crystal & space group & functional & remark & result \\
\hline
C$_{18}$H$_{36}$La$_2$O$_{18}$S$_6$ & #2 & r2SCAN+rVV10 & - & gap slope with pressure -3.0 meV/GPa; calculated gap slope with log volume 0.07 eV; calculated least direct gap slope with log volume 0.05 eV; hydrostatic bulk modulus 22.8 GPa \\
GdCoB$_4$ & #55 & r²SCAN & - & field gradient Vzz (Gd) -2.59 ×10²¹ V/m²; field gradient's asymmetry (Gd) 0.05; quadrupole coupling size (Gd) 79.5 MHz; highest NQR line (Gd) 39.8 MHz; field gradient Vzz (Co) 5.79 ×10²¹ V/m²; field gradient's asymmetry (Co) 0.36 \\
Sc$_4$NiGe$_3$ & #25 & r²SCAN & - & absorption of a small sphere in water (400 to 700 nm) 16 μm²/μm³; absorption of a small sphere in water (700 to 1350 nm) 6.5 μm²/μm³ \\
Ca2CuAuAs2 & P-6m2 & r²SCAN & - & field gradient Vzz (Ca) -0.04 ×10²¹ V/m²; field gradient Vzz (Cu) 7.55 ×10²¹ V/m²; field gradient's asymmetry (Cu) 0.00; quadrupole coupling size (Cu) 40.2 MHz; highest NQR line (Cu) 20.1 MHz \\
CmPoCl & #62 & r2SCAN+rVV10 & - & hole mass (along c) 0.48 m_e; hole mass (along b) 1.3 m_e; hole mass (along a) 2.8 m_e \\
ordered ScSI$_{0.5}$Br$_{0.5}$ & #25 & r2SCAN+rVV10 & - & mean Bader charge (Sc) 1.87 e; mean Bader charge (S) -1.26 e; mean Bader charge (I) -0.57 e; mean Bader charge (Br) -0.66 e \\
La$_2$RhGe$_6$ & #164 & r²SCAN & metallic, and in good metals electrons carry most of the heat & bulk over shear modulus 1.81; longitudinal sound speed 4.45 km/s; transverse sound speed 2.51 km/s; mean sound speed 2.79 km/s; Debye temperature 305 K; minimum lattice thermal conductivity 0.71 W/(m K) \\
ytterbium stannate & #227 & r²SCAN & - & electron density of states mass 5.7 m_e; effective density of conduction states at 300 K 3.5e+20 per cm³; distance to the next conduction band of its spin 0.01 eV; distance to the conduction bottom of the other spin 2.62 eV; hole mass 16 m_e; hole density of states mass 11 m_e \\
La$_8$PtZn$_2$ & #12 & r²SCAN & - & electrons per atom (filled shells, La 5d) 2.4; band centre from the Fermi level (filled shells, La 5d) -1.25 eV; electrons per atom (filled shells, La 4f) 0.1; band centre from the Fermi level (filled shells, La 4f) -1.03 eV; electrons per atom (filled shells, Pt 5d) 8.9; band centre from the Fermi level (filled shells, Pt 5d) -3.56 eV \\
PdPt$_5$Se$_{12}$ & #12 & r2SCAN+rVV10 & - & elastic constant (C44) 14.8 GPa; elastic constant (C55) 14.5 GPa; elastic constant (C66) 48.9 GPa; elastic constant (C15) 5.8 GPa; elastic constant (C25) -5.9 GPa; elastic constant (C35) -0.1 GPa \\
manganese(III) oxychloride & #11 & r2SCAN+U+rVV10 & - & mean Bader charge (Mn) 1.76 e; mean Bader charge (O) -1.18 e; mean Bader charge (Cl) -0.58 e \\
MnRuIr4 & Pmmm & r²SCAN & - & net magnetic moment 0.00 μB/atom \\